Q: What does RPBE//rev-vdW-DF2 give for the reaction Si2H6* → 2 SiH3* on Si-terminated tetragonal MoSi2(112) precovered with 16.9 Si per nm² (1.24 nm² cell) (remark: the surface itself rearranges; the layer rearranges into a lower form than its reference; the layer has a lower arrangement that the search missed; counts from the reactant's rearranged layer)?
A: The ETS − E(separately adsorbed products) is 2.66 eV.

Q: What does GGA-PBEsol give for O at an interstitial site in aluminium antimonide (AlSb) (F-43m, cubic) (charge state -2)?
A: The d(O–Al) for the 3 closest Al atoms is 1.86 angstrom, the force constant k of the O–Al stretch (3 nearest Al atoms) is 7.3 eV/Å², the d(O–Sb) for the 3 closest Sb atoms is 3.09 angstrom, the force constant k of the O–Sb stretch (3 nearest Sb atoms) is 2.0 eV/Å², the interatomic distance r(O–Al) to the 4th closest Al atom is 3.30 angstrom and the bond-stretching force constant k between O and its 4th closest Al atom is -0.4 eV/Å².

Task: estimate the r²SCAN result for wurtzite AlN with B on 16.7% of the cation sites ((0001) film at +3% biaxial strain, one quasi-random Al40B8N48 cell) (remark: the same calculation in r2SCAN+rVV10 missed its lab check).
Answer: thickness coupling coefficient kt² 13.3 %

Task: estimate the ωB97M-V with measured sublimation enthalpies and rev-vdW-DF2's formation energy of the solid result for the reaction 3 Mo(PF3)6(g) + SiH3CH3(g) → Mo3Si(s) + 18 PF3(g) + H2(g) + CH4(g) (remark: this method missed its lab check).
Answer: reaction enthalpy at 298 K 5.10 eV

Task: estimate the ωB97M-V//PBE0-D3(BJ) result for the gas-phase reaction AuMe3(PMe3) + H2O → AuMe2(OH)(PMe3) + CH4 (remark: not checked against measurements; the barrier from the reactants' complex may be much higher).
Answer: one-step activation enthalpy at 298 K relative to the separated reactants 132.3 kJ mol⁻¹, activation Gibbs energy ΔG‡ at 298 K and 1 bar for a single step, with separated reactants as the zero of energy 175 kJ mol⁻¹, activation Gibbs energy ΔG‡ at 500 K and 1 bar for a single step, with separated reactants as the zero of energy 204 kJ mol⁻¹ and activation Gibbs energy ΔG‡ at 700 K and 1 bar for a single step, with separated reactants as the zero of energy 233 kJ mol⁻¹

Task: estimate the r²SCAN result for an O atom (bonded to 2 In and 1 Ga; 3.93 Å from the defect) at an O vacancy holding one H (charge -1; as H on metal; the missing O was bonded to 1 Ga and 2 Zn; nearest metals Zn at 1.9 Å, Ga at 2.0 Å, Zn at 2.1 Å, Ga at 2.6 Å and Zn at 2.9 Å) in amorphous InGaZnO4 (remark: not checked against measurements; a learned potential made the glass; metals trap two of the electrons, and in HSE06 such forms are almost never as stable as charge +1; includes a lasting rearrangement of the glass; without the cell's charged background, about 0.2 eV higher per unit of positive charge; with the core hole its sign may differ).
Answer: O 1s binding energy shift in the initial-state approximation, relative to the O mean in the pristine film -0.29 eV and initial-state oxygen 1s core-electron binding energy minus that of the same atom without the defect 0.09 eV

Q: What does r2SCAN ΔSCF on r2SCAN+rVV10 geometries give for a C atom (bonded to H, O and C, and to 2 Ru of the surface) of intact adsorbed butanal on bare Ru(0001) (coverage 0.99 per nm²) (remark: its lab check passed, but had no case like this)?
A: The C 1s binding energy (referenced to the Fermi level, calibrated to one measured line) is 285.54 eV.

Q: What does r2SCAN ΔSCF give for an Al atom (bonded to 5 O at 1.79 to 1.99 Å; 3.9 Å into the amorphous Al2O3 from the electrode's outer plane) in a stack of a-Al2O3 with W(110) top and bottom electrodes (remark: atoms' shifts narrowly missed their lab check; one small model of the interface; the stack has a lower, rebuilt form; the shift's zero is unsure by a few tenths of an eV; the frozen core made Al's shifts 12% off in test molecules)?
A: The EB − ⟨EB⟩ for Al 2p (average taken in amorphous Al2O3, 3–5.5 Å from the metal) is -0.31 eV.

Q: What does rev-vdW-DF2//r2SCAN+rVV10 give for the reaction WF6 → WF6* (between the inhibitors) at a full inhibitor layer of acetylacetone (enol) (bound by Hacac → C5H7O2* + ½ H2; 3.4 per nm²), less one molecule per cell, on clean TiN(100) surface (simulation cell cross-section 1.78 nm²) (remark: not checked against measurements; its electronic state is in doubt; the adsorbed precursor is ionized, so this holds only at about one per cell; the top may be a constrained point on the way into the layer)?
A: The activation energy Ea referenced to the adsorbed state is 0.45 eV.

Task: estimate the ωB97X-D3(BJ) result for gaseous Co(SiH3)(acac) (acac: acetylacetonate).
Answer: molecular dipole moment 5.49 D

Task: estimate the r2SCAN-D4//ωB97X-D3(BJ) result for the gas-phase dissociative ionization e⁻ + SiH3CH2SiH2Me → SiH3CHSiH2CH3 + H⁺ + 2 e⁻ (parent molecule: 1,3-disilabutane) (remark: not checked against measurements).
Answer: Eth (thermochemical, 0 K) 17.59 eV

Q: What does LDA give for the polar Pca2₁ phase of ZrO2 with 6.25 cat.% Gd and 6.25 cat.% Nb (fully relaxed, one Zr28Gd2Nb2O64 special quasirandom structure (SQS), single-domain, x_1 along the long axis and x_3 along P, with P referenced to fluorite) (remark: not checked against measurements)?
A: The second-order elastic constant C11 is 387 GPa, the second-order elastic constant C22 is 384 GPa, the second-order elastic constant C33 is 360 GPa, the second-order elastic constant C23 is 131 GPa, the second-order elastic constant C13 is 126 GPa and the second-order elastic constant C12 is 161 GPa.

Q: What does PBE0-D3(BJ)//ωB97M-V give for the gas-phase reaction AlCl3 + H2O → AlCl2(OH) + HCl (remark: not checked against measurements; the saddle lies below the separated products; the reactants first form a complex; the barrier from the reactants' complex may be much higher)?
A: The one-step activation enthalpy at 298 K relative to the separated reactants is -23.1 kJ mol⁻¹.

Task: estimate the r2SCAN on HSE06 geometries result for N replacing O in zircon-type ZrSiO4 (charge 0, spin 1/2, about Cs symmetry, nucleus: Zr with 7 O at 2.13 to 2.33 Å and 1 N at 2.28 Å, 2.28 Å from the atom with the most spin) (remark: the isotropic part lacks core polarization; in a test radical the isotropic part was over 25% off the all-electron value).
Answer: anisotropic component (A∥ − A_iso)/2 of the ⁹¹Zr hyperfine tensor 0.47 MHz

Q: What does PBE0-D3(BJ)//ωB97X-D3(BJ) give for the reaction CH2CHO(g) + e⁻ → HCO⁺(g) + CH2(g) + 2e⁻ (parent molecule: vinoxy radical) (remark: not checked against measurements)?
A: The Eth (thermochemical, 0 K) is 12.70 eV.

Q: What does DD-PBE0 on HSE06 geometries give for B at an interstitial site in elemental silicon-I (charge 0, spin 1/2, about Cs symmetry, nucleus: Si with 1 B at 1.98 Å and 3 Si at 2.36 to 2.52 Å, part of the defect, 1.98 Å from the atom with the most spin) (remark: this charge is never the stable one; the isotropic part lacks core polarization)?
A: The ²⁹Si Fermi contact term is -26.4 MHz and the ²⁹Si anisotropic hyperfine parameter b (with A∥ = a + 2b) is -10.2 MHz.

Task: estimate the B3LYP-D4/C-PCM result for the third intermediate in the aqueous cleavage of the Si-N bond of Si(NH2)2F-NHSiH3 (a cluster model of silicon nitride) by acid hydrolysis with H3O⁺ (2 further explicit waters, etchant at 1 mol/L, associative path; at this point: adduct).
Answer: Si–N(leaving group) distance 1.762 angstrom

Q: What does PBEsol at r2SCAN's lattice give for a complex of a vacancy on the C sublattice and a Si-on-C antisite defect in 4H-carborundum (4H polytype, charge +2, C1 symmetry, local vibrational mode: the highest of 2, in a phonon gap) (remark: its lab check passed, but had no case like this)?
A: The harmonic frequency is 648 cm⁻¹.

Task: estimate the r2SCAN+rVV10 result for the reaction N(surface) + 3 HF(g) → 3 F(surface) + NH3(g) on AlN(10-10), with one F on each top Al and one H on each top N, after replacing 3.2 N per nm² by 3 F each (0.93 nm^2 surface supercell) (remark: not checked against measurements; a rebuilt layer, which a real surface needn't reach).
Answer: mean energy of reaction for building up this coverage from zero -2.79 eV and mean energy of reaction for raising the coverage from 2.2 per nm² to this value -3.08 eV

Q: What does harmonic transition-state theory on RPBE//rev-vdW-DF2 give for the reaction SiH4* + Cl* → SiH3* + HCl* on Mo(110) precovered with 8.9 Cl per nm² (1.12 nm² cell) (remark: an adsorbed state may be short-lived; it may split as it lands; a lower path, on which other bonds change too, may exist; only an estimate, as no saddle converged)?
A: The common logarithm of the rate constant of the forward reaction in s⁻¹ per site, at 200 °C and unit coverages is -16.0, the common logarithm of the rate constant of the forward reaction in s⁻¹ per site, at 300 °C and unit coverages is -11.4 and the common logarithm of the rate constant of the forward reaction in s⁻¹ per site, at 400 °C and unit coverages is -8.2.

Task: estimate the GGA-PBEsol result for (Zn, Sn)-codoped w-GaN with Zn on 4.17% and Sn on 4.17% of cation sites (fully relaxed, single Ga44Zn2Sn2N48 SQS) (remark: the same calculation in r2SCAN+rVV10 missed its lab check).
Answer: ordinary component of the high-frequency dielectric tensor, E ⊥ c 6.04 and ion-clamped dielectric constant parallel to c 6.25

Q: What does transition-state theory on HSE06-D3(BJ)//r2SCAN+rVV10 give for the reaction O-H* + HfCp(NMe2)3 → O-Hf(C5H5)(NMe2)2* + HNMe2 (HfCp(NMe2)3 = (cyclopentadienyl)tris(dimethylamido)hafnium) at a full inhibitor layer of methanethiol (bound by MeSH + OH* → CH3S* + H2O; 3.3 per nm²), less one molecule per cell, on amorphous HfO2 film surface with an areal OH density of 6.7/nm² (in-plane cell area 1.19 nm², pressure of the gas 10 Pa) (remark: not checked against measurements; a spectator ligand has slipped on or left its metal; one patch of a glass that a learned potential made; with estimated vibrations)?
A: The log10 of the net turnover frequency in s⁻¹ at 150 °C, neglecting competing reactions is 3.7, the log10 of the net turnover frequency in s⁻¹ at 250 °C, neglecting competing reactions is 3.4 and the log10 of the net turnover frequency in s⁻¹ at 350 °C, neglecting competing reactions is 2.2.

Task: estimate the r2SCAN+rVV10 result for a slab model of the tetragonal ZrO2 (101) surface (P42/nmc, free-standing, 2 cation layers) (indexed with a = 3.6 Å, b = 3.6 Å, c = 5.2 Å, 4 × (O → 2 F) per 45 Å² surface cell on each side) (remark: not checked against measurements; the film left that phase as it relaxed, and what it became depends on the search; the phase may yet survive in DFT).
Answer: area-normalized excess energy ΔE/2A (average of both faces, relative to the crystal and free HF and H2O at 0 K) -1.234 J m⁻², energy measured from bulk monoclinic (P21/c) and reservoirs of free HF and H2O at 0 K -814.7 meV per cation, ΔE_rxn per O exchanged for 2 F (clean-slab reference, HF consumed, H2O formed, negative if favored) -1.864 eV and unsigned vacuum potential jump ΔV_vac between opposite faces 0.00 eV

Task: estimate the LAK on r2SCAN geometries result for an O atom (bonded to 1 In and 2 Ga; 2.64 Å from the defect) at an O vacancy holding one H (charge -1; as H on metal; the missing O was bonded to 3 Ga; nearest metals Ga at 2.1 Å, Ga at 2.2 Å, Ga at 2.3 Å, Ga at 3.1 Å and Ga at 3.7 Å) in amorphous InGaO_x (In/Ga = 1/5) (remark: such values missed their lab check; a learned potential made the glass; metals trap two of the electrons, and in HSE06 such forms are almost never as stable as charge +1; includes a lasting rearrangement of the glass).
Answer: ¹⁷O quadrupolar coupling constant C_Q 6.26 MHz

Task: estimate the r²SCAN result for interstitial H near the interface of SiO2 with GaN of either polarity (3.6 Å into the amorphous SiO2 from interface 2, the N face, (000-1), of GaN against SiO2, bonded to 1 O at charge +1, bonded to 1 Ga at charge -1, Fermi level at the VBM of GaN, against H2 molecules) (remark: one site in one model; not checked against measurements).
Answer: ΔEf, charge state +1 -2.23 eV

Q: What does RPBE on r2SCAN geometries give for vacancy-mediated migration of Ni in titanium(IV) carbide (TiC) (Fm-3m, cubic) (occupying the C lattice site, associated with a missing C atom) (remark: not checked against measurements)?
A: The impurity–vacancy binding energy (positive if attractive) is 0.14 eV.

Task: estimate the r2SCAN+rVV10 result for HCl on pristine rutile-type TiO2(110) (coverage 0.87 per nm², reacted: split into Cl (on Ti) and H (on O), 1 Cl-H bond opened).
Answer: non-local van der Waals contribution to the adsorption energy -0.19 eV

Q: What does PBEsol on r2SCAN+rVV10 geometries give for B in place of Hf at the 180° domain wall on (010) in polar orthorhombic (Pca21) Hf0.5Zr0.5O2 (with the tetragonal pattern reversed and the polar layers in register, which is locally Pbca, cations ordered in planes that alternate along c, charge -1, defect at (0, 0, 0) of the non-polar parent's cell, one defect per 53 Å² of wall) (remark: not checked against measurements; uncorrected for its images' field, which can attract the wall)?
A: The domain-wall binding energy of the defect (positive = bound) is 0.245 eV and the absolute domain-to-domain energy difference of the defect is 0.000 eV.

Task: estimate the one-shot HSE06 on r2SCAN+rVV10 orbitals and geometries result for a free-standing (100) film of 6 cation layers cut from antipolar orthorhombic (Pbca) Hf0.5Zr0.5O2 (indexed on a 10.0 × 5.2 × 5.1 Å cell, Hf and Zr in alternate planes, at -3% biaxial strain, bare) (remark: not checked against measurements; it may have no barrier to the lower form; only metastable; the k-mesh can miss a band edge).
Answer: IP (average of both sides) 8.42 eV, EA (average of both surfaces) 3.12 eV and calculated bandgap energy (counting any surface states) 5.30 eV

Q: What does CCSD(T)//ωB97X-D3(BJ) give for gaseous SiMe(OH) (name: hydroxo(methyl)silicon) (remark: not checked against measurements; more diffuse functions might bind the anion more; the ion is at best metastable)?
A: The adiabatic EA is 0.03 eV and the vertical detachment energy of the anion is 0.13 eV.

Q: What does detailed balance with unit sticking on rev-vdW-DF2 give for AlH2I* on Al-terminated Al3Ta(110) (remark: this method missed its lab check on binding energies)?
A: The log10 of the rate constant for desorption in s⁻¹ at 200 °C is -5.9, the log10 of the rate constant for desorption in s⁻¹ at 300 °C is -1.9 and the log10 of the rate constant for desorption in s⁻¹ at 400 °C is 1.0.

Q: What does LC-ωPBE-D3(BJ)/SMD//B3LYP-D4 with no outer waters give for the reaction [Sn(OH)4(H2O)2] + H3PO4 ⇌ [Sn(H2PO4)(OH)3(H2O)2] + H2O in aqueous solution (ligand, in any protonation state: phosphate) (remark: not checked against measurements, and ωB97M-V/SMD's mean absolute error on binding constants is 8.1 log units)?
A: The log K value for the reaction at 25 °C is 8.0.